First-principles data

RPBE//rev-vdW-DF2 gives SiH3CH3* on Si-terminated C54-TiSi2(111) precovered by I* at 5.9 nm⁻² (1.36 nm² cell) (remark: the same calculation in rev-vdW-DF2 missed its lab check on clean surfaces; the layer has a lower arrangement that the search missed; it binds differently on the clean surface) a ΔΔE_ads vs. clean surface (positive = weaker binding) of 0.15 eV.
HISS gives interstitial O in amorphous Ga-Zn oxide (Ga:Zn = 2:1) (mean over sites) (remark: a learned potential made the glass; not checked against measurements, and a related check on crystals missed) a charge-state transition level (−2/0) under the CBM of 2.03 eV and a charge-state transition level (−2/0) referenced to the VBM of 2.00 eV.
PBEsol gives hexagonal Pd2Si (P-62m) (Fe2P-type structure, in tension along [0001], other stresses relaxed) a true tensile stress at 1% strain of 0.72 GPa, a true tensile stress at 2.5% strain of 1.76 GPa, a true tensile stress at 5% strain of 3.77 GPa, a true tensile stress at 7.5% strain of 5.64 GPa and a true tensile stress at 10% strain of 8.14 GPa.
r2SCAN molecular dynamics gives the recoil ejection of N from the surface of N-modified Cu(111) (4.6 N nm⁻² added to the bare surface) (kick along the outward normal to the N atom, which has 4 N-Cu bonds to the surface and lies 0.03 Å below the highest atom, 0.66 nm² cell at 0 K, one trajectory after a recoil of 5.551 eV) a local magnetic moment in the atomic spheres of the N at 6.31 fs of 0.00 μB, a local magnetic moment in the atomic spheres of the N at 13.8 fs of 0.76 μB, a local magnetic moment in the atomic spheres of the N at 24.16 fs of 1.47 μB, a local magnetic moment in the atomic spheres of the N at 35.41 fs of 1.71 μB, a local magnetic moment in the atomic spheres of the N at 51.41 fs of 1.84 μB and a local magnetic moment in the atomic spheres of the N at 71.06 fs of 1.90 μB.
rev-vdW-DF2 predicts that Rh(hfac)(CO)2 adsorbed on Rh(111) precovered with 7.6 H per nm² (1.57 nm² cell, hfac: hexafluoroacetylacetonate) has a shortest bond from adsorbate Rh to surface Rh of 2.49 angstrom, a shortest C-Rh distance (adsorbate C, surface Rh) of 1.98 angstrom, a shortest O-Rh distance (adsorbate O, surface Rh) of 2.32 angstrom, a longest Rh-C bond length in the adsorbate of 2.03 angstrom, a longest C-O bond length in the adsorbate of 1.35 angstrom and a longest Rh-O bond length in the adsorbate of 2.16 angstrom.
r2SCAN+rVV10 predicts that the etch step F2(g) → F (on a further Ge and a further Si) + F (on the site's neighbour Si), with the surface's Ge-Si parted (the first reaction of F2 near the Ge-Si back bond of (*Ge)(*Si)(*SiF)GeF) on fluorine-passivated Si0.5Ge0.5(100)-2×1 surface with a single F bonded to every dimer atom (at a site with one Ge that starts bonded to F at 1.75, Si at 2.40, Si at 2.47 and Ge at 2.44 Å, 1.22 nm² cell) (remark: one random arrangement of the alloy) has a Δμ_⊥ per cell (initial surface → adsorbed products, outward positive) of -0.01 e Å.
harmonic transition-state theory on RPBE//rev-vdW-DF2 gives dissociation of adsorbed Si2Cl6 into adsorbed SiCl2SiCl3 and adsorbed Cl on Ni-terminated δ-Ni2Si(100), axes ordered b < a < c, at a PF3 precoverage of 1.9 nm⁻² (1.05 nm² cell) (remark: may be too fast, as any rise to the separated fragments isn't counted; the reactant is unbound in this method, so this means little) a log10 of the forward rate coefficient in s⁻¹ at 200 °C of 6.0, a log10 of the forward rate coefficient in s⁻¹ at 300 °C of 7.1 and a log10 of the forward rate coefficient in s⁻¹ at 400 °C of 7.8.
PBEsol + SOC + Landauer transport gives Ti at the Σ5 (210)[001] symmetric tilt grain boundary in bcc W (substituting for W, 1.11 solute atoms per nm²) (remark: the same calculation in r2SCAN missed its lab check on pure metals' clean boundaries; may not be converged) an excess specific resistance relative to the clean boundary of 0.060 fΩ m², a specific resistance of 1.65 fΩ m², a mean electron reflectivity of 56.6 % and an area-normalised Landauer conductance, G/A of 0.3436 ×10¹⁵ S/m².
r2SCAN with half a core hole predicts that an O atom (neighbours Ga at 2.02 Å (which has 5 O), In at 2.08 Å (6 O), In at 2.14 Å (6 O), In at 2.64 Å (6 O)) in amorphous ternary oxide containing indium and gallium in a mole ratio of 3 to 1 (defect-free, quenched sample 5, 1 eV broadening, energy scale calibrated to ZnO's measured peak) (remark: not checked against measurements; a learned potential made the glass) has an oxygen K-edge photoabsorption cross section at peak 1 of 3 of 1.07 Mb, a peak absorption cross section at the oxygen K edge (2nd peak out of 3) of 0.60 Mb and a σ_abs at the 3rd of 3 O K-edge peaks of 1.00 Mb.
r2SCAN+rVV10 gives a short-circuited CoSi2(001)/Hf0.5Zr0.5O2(001)/CoSi2(001) capacitor with a ferroelectric Pca2_1 film and Si-terminated electrodes (8 cation planes thick, ordered alloy, fluorite-type CoSi2 strained to fit the film, abrupt single-domain model, polarization counted from cubic fluorite, with 1/2 F added for each outermost cation at its top interface, polarized toward the top interface) (remark: the same calculation in HSE06 missed its lab check; the electrode is strained by up to 5.1%) an electron Schottky barrier height with polarization pointing away from the interface of 1.54 eV, an n-type Schottky barrier with polarisation pointing towards the interface of 1.52 eV, a hole Schottky barrier height with polarization pointing away from the interface of 3.05 eV and a p-type SBH (polarization into the interface) of 3.07 eV.
PBE0-D3(BJ)//ωB97X-D3(BJ) gives the reactant complex of the gas-phase ligand exchange Ru(acac)2(CO)2 + BH3 → RuH(acac)(CO)2 + BH2OC(CH3)(CHC(CH3)(O)) (singlet; acac: acetylacetonate) (remark: not checked against measurements) a H(298 K) − ΣH(free reactants, 298 K) of -71.6 kJ/mol.
r2SCAN-D4//ωB97X-D3(BJ) predicts that the gas-phase oxidative addition of HI to IrCl(CO)3 to form IrHClI(CO)3 (remark: the same calculation in ωB97M-V missed its lab check on activation energies) has an activation enthalpy at 298 K relative to the separated reactants on the singlet surface of 6.9 kJ/mol.
HSE06 ΔSCF on r2SCAN geometries gives the (Hf_La + O_i) complex in hexagonal La2O3 (P-3m1) (charge -1, atom: O with 1 Hf at 1.95 Å, 1 O at 2.42 Å and 3 La at 2.52 to 2.53 Å, part of the defect) (remark: such values missed their lab check) an O 1s binding energy minus its site-averaged value in the defect-free lattice of -0.46 eV.
r2SCAN+rVV10 predicts that perovskite BaZrO3:Sc,F (1 Sc_Zr + 1 F_O per 8 f.u.) (lowest arrangement found, stress-free, space group Pm, pseudocubic axes a ≤ b ≤ c) (remark: not checked against measurements; its symmetry isn't settled; includes local shifts around the defects) has an avg. Zr polar shift ∥ a of 0.000 angstrom, a mean Zr polar displacement along the b axis of 0.000 angstrom and an average Zr polar off-centering along c of 0.025 angstrom.
RPBE on rescaled r2SCAN geometries gives the Cu-O pair (Cu on Mo's site and interstitial O) in Mo (Im-3m) (108-site supercell) (remark: not checked against measurements; the interaction reaches far, so further shells and periodic images may matter; only an order of magnitude, with no vibrational entropy) a log₁₀ K_eq for the pairing reaction X + Y ⇌ XY at 100 °C (dilute limit, concentrations normalized per host atom) of 12.1 and a log₁₀ K_eq for the pairing reaction X + Y ⇌ XY at 400 °C (dilute limit, concentrations normalized per host atom) of 6.8.
DD-RSH-CAM gives the point defect Pd_Y in YAG (Al5Y3O12) (Ia-3d) a Pd–O nearest-neighbour bond length for charge -1 of 2.20 angstrom, an off-center displacement of Pd (charge state -1) of 0.45 angstrom, a Pd–O nearest-neighbour bond length for charge -2 of 2.19 angstrom, an off-center displacement of Pd (charge state -2) of 0.69 angstrom, a Pd–O nearest-neighbour bond length for charge -3 of 2.33 angstrom and an off-center displacement of Pd (charge state -3) of 0.58 angstrom.
RPBE on rescaled r2SCAN geometries gives a free-standing 4.71 nm thick (010) film of ZrSi2 (Cmcm) (31 atomic layers, both faces Si-terminated and cut 2.14 Å above the next Zr layer, 300 K, current along [001]) (remark: not checked against measurements) a ballistic conductance normalised to width of 23.0 G₀/nm, a ballistic conductance per unit cross-sectional area of 0.376 ×10¹⁵ S/m², a (G_bal/A)/(G_bal/A)_bulk of 0.987 and a σ/σ_bulk in the constant relaxation time approximation with τ = τ_bulk of 0.880.
r2SCAN+rVV10//rev-vdW-DF2 gives Co(CH3N(CH2)CH2CH2N(CH3)CH3)Cl2 adspecies on the (110) surface of Co/Si-terminated CoSi2 (remark: the same calculation in rev-vdW-DF2 missed its lab check; some starts fell apart, so it may be short-lived) a formation energy (reference states: Co(s), CH4(g), NH3(g), HCl(g), H2(g)) of 2.88 eV.
r2SCAN gives a Ga atom (bonded to 4 O; 3.62 Å from the defect) at an O vacancy with one H 4.0 Å away (charge -1; as H on metal; the missing O was bonded to 2 In and 1 Ga; the metals nearest to the vacant site are Zn at 1.7 Å, In at 2.0 Å, In at 2.5 Å, Zn at 3.0 Å and Ga at 3.5 Å) in a-InGaZnO4 model prepared by cooling at 270 K/ps (remark: not checked against measurements; a learned potential made the glass; it may ionize in a larger cell; metals trap two of the electrons, and in HSE06 such forms are almost never as stable as charge +1; without the cell's charged background, about 0.2 eV higher per unit of positive charge; with the core hole its sign may differ) an initial-state Ga 1s core-level binding energy shift relative to the Ga average in the defect-free film of -0.09 eV and an initial-state chemical shift of the Ga 1s XPS binding energy from the same atom's defect-free value of 0.01 eV.
G0W0@ωB97X-D3(BJ)//ωB97X-D3(BJ) gives gaseous pyrazole an IE of occupied level 7, numbered from the top with degenerate levels merged of 15.5 eV, an IE of occupied level 8, numbered from the top with degenerate levels merged of 18.3 eV and an IE of occupied level 9, numbered from the top with degenerate levels merged of 19.7 eV.
HSE06 gives F on O's site next to Sc on Zr's site in monoclinic ZrO2 (P21/c) (charge +1, spin 1/2, on the O site with 3 Zr at a mean 2.09 Å, about C1 symmetry, nucleus: F with 2 Zr at 2.18 to 2.29 Å and 1 Sc at 2.19 Å, part of the defect, 2.79 Å from the atom with the most spin) (remark: in a test radical the isotropic part was over 25% off the all-electron value) a ¹⁹F principal hyperfine coupling constant (smallest in magnitude) of -0.69 MHz, a middle-magnitude ¹⁹F HFC tensor principal component of -1.25 MHz, a largest-magnitude principal value of the ¹⁹F hyperfine tensor of 43.4 MHz and a core contribution to the ¹⁹F Fermi-contact hyperfine coupling of -8.62 MHz.
r2SCAN with semicore states predicts that an In atom (bonded to 5 O at 2.03 to 2.19 Å) in amorphous ternary oxide containing indium and gallium in a mole ratio of 2 to 1 (defect-free, quenched sample 4) (remark: such values missed their lab check, which had only other elements; a learned potential made the glass; the sign means little, as η is near 1) has a ¹¹⁵In quadrupolar coupling constant C_Q of -355 MHz.
DD-PBE0 on HSE06 geometries predicts that Li on Mg's site next to Ti on Mg's site in MgO (Fm-3m) (charge 0, spin 1/2, about Cs symmetry, nucleus: Li with 6 O at 2.08 to 2.24 Å, part of the defect, 3.0 Å from the atom with the most spin) has an a_iso(⁷Li) of -0.08 MHz, a ⁷Li dipolar hyperfine coupling T (A∥ = a_iso + 2T) of 1.08 MHz, a C_Q(⁷Li) of -0.02 MHz and a spin-up minus spin-down electron count in the atom's Voronoi cell of 0.000 electrons.
G0W0@ωB97X-D3(BJ)//ωB97X-D3(BJ) gives gaseous GaMe3(NMe3) (name: trimethyl(trimethylamine)gallium) (remark: not checked against measurements) an IE of occupied level 2, numbered from the top with degenerate levels merged of 10.2 eV, an IE of occupied level 3, numbered from the top with degenerate levels merged of 12.8 eV, an IE of occupied level 4, numbered from the top with degenerate levels merged of 13.2 eV, an IE of occupied level 5, numbered from the top with degenerate levels merged of 13.8 eV, an IE of occupied level 6, numbered from the top with degenerate levels merged of 14.0 eV and an IE of occupied level 7, numbered from the top with degenerate levels merged of 14.9 eV.
DD-r2SCAN gives In on Ga's site next to interstitial Be in wurtzite GaN (P63mc) (in its lowest form at each charge) (remark: not checked against measurements) a relaxation volume in charge state +2 with the Fermi level at the valence band maximum of 14.0 Å3, a relaxation volume in charge state +2 with the Fermi level at the conduction band minimum of 26.0 Å3, a dΔE_f/dε for (001) in-plane biaxial strain (positive in tension), q = +2, ε_F = 0 at the VBM of -285 meV/%, a dE_f/dε for uniaxial stress ∥ [100] (ε > 0 in tension, q = +2, E_F = E_VBM, min. over orientations) of -101 meV/% and a max. dE_f/dε over orientations (uniaxial stress ∥ [100], tensile ε > 0, q = +2, E_F = E_VBM) of -85 meV/%.
r2SCAN with semicore states predicts that a Zn atom (bonded to 4 O at 1.90 to 2.00 Å) in amorphous In-Ga-Zn oxide (In:Ga:Zn = 1:1:4) (defect-free, quenched sample 5) (remark: such values missed their lab check; a learned potential made the glass; the sign means little, as η is near 1) has a ⁶⁷Zn NMR quadrupolar coupling parameter C_Q of -18.1 MHz.
PBEsol on HSE06 geometries predicts that the (Ca_Al + F_O) complex in α-Al2O3 (charge +2, spin 1, about C1 symmetry, nucleus: O with 4 Al at 1.88 to 2.15 Å and 1 O at 2.13 Å, with the most spin) has an isotropic ¹⁷O HFCC of -17.0 MHz, an A_dip(¹⁷O) (A∥ = A_iso + 2A_dip) of -30.9 MHz, a quadrupolar coupling constant χ of oxygen-17 of -5.97 MHz and a spin-up minus spin-down electron count in the atom's Voronoi cell of 0.385 electrons.
r2SCAN predicts that the point defect Pd_Ga in CuAu-I ordered GaInAs2 (P-4m2) (In and Ga in alternate (001) planes (the real alloy is mostly random), charge +1, atom: Pd with 4 As at 2.41 to 2.47 Å, part of the defect) has a ground-state q_Bader(Pd) of -0.10 e.
r2SCAN+rVV10 gives gadolinium-doped Hf0.5Zr0.5O2 in the polar Pca2_1 phase, Gd on 6.25% of cation sites with compensating V_O on 1.56% of O sites ((001) film at +2% biaxial strain, one quasi-random Hf15Zr15Gd2O63 cell, uniform polarization reversal with oxygen crossing the cation planes, through Pbcm) (remark: not checked against measurements) a barrier height for polarization switching of 149.4 meV per formula unit, a ΔE(reversed − initial), same dopant site occupancy of 5.2 meV per formula unit and a spontaneous polarization P_s (half the switched charge along c) of 68.8 μC/cm².
r2SCAN on r2SCAN+rVV10 geometries predicts that a C atom (in C5HF6O2; bonded to O and 2 C; one of 2 alike) of reacted hexafluoroacetylacetone (enol) (split into C5HF6O2 (on Zn) and H (on O)) on ZnO(10-10) (wurtzite), hydroxylated, with 3.0 terminal OH/nm², 3.0 bridging OH/nm² and 3.0 H2O/nm² (coverage 0.75 per nm²) (remark: other products may be lower; less sure, as electrons probably drifted into a level that the hole pulls down) has a final-state Bader charge of C, including the core-hole charge of -0.29 e and an adsorbate Bader electron gain in the core-hole state (overstates charge transfer) of 0.24.
r2SCAN+rVV10 predicts that the reaction B(CH3)3(g) → B(CH3)2* + CH3* (dissociative adsorption; B(CH3)2 goes to the C atom and CH3 to the Si atom) at an atom of a step's edge and the lower terrace's nearest (bare C and bare Si) on H-covered 4H-SiC(0001) with bilayer steps, apart from the reacting sites (2.62 nm² cell) (remark: not checked against measurements) has an E_ads before reaction (negative = bound) of -0.33 eV and a ΔE_rxn from the separated reactants to the product of -2.72 eV.
r2SCAN + one-dimensional multiphonon theory with HSE06 coupling predicts that the (C_O + V_O) complex in β-Ga2O3 (C2/m) (on the O site with 4 Ga neighbours at a mean 2.01 Å and the O site with 3 Ga neighbours at a mean 1.87 Å, net spin 0 μB at charge +2 and 1 μB at charge +1, in a metastable form at charge +1) (remark: one charge is never the lowest (negative U); one vibration describes it poorly; the host also self-traps holes; the repulsion is overstated; such values missed their lab check badly, and real capture can be far faster) has a hole-capture cross section of the +1 charge state at 300 K, direct multiphonon process of 4.4e-22 cm².